DFT results

Sr2SnIrO6 (P21/c) was studied in r2SCAN and HSE06, where its ε_∞ equals 5.06, its ionic dielectric constant ε_ion equals 10.2, its refractive index n equals 2.25, its birefringence Δn equals 0.066, its below-gap reflectance equals 0.148 and its electronic polarizability equals 17.6 Å³ per formula unit.